[HSEsol] Fr2NaSbCl6 [P63mc]: formation energy = -1.63 eV per atom
[r2SCAN meta-GGA] hexagonal NaCuCo2O4 [#194]: formation energy = -1.35 eV per atom
[rev-vdW-DF2] LiBiO2 [Cc]: formation energy = -1.49 eV per atom
[GGA-PBE] monoclinic Cs2K4Fe2O5 [#12]: formation energy = -1.25 eV per atom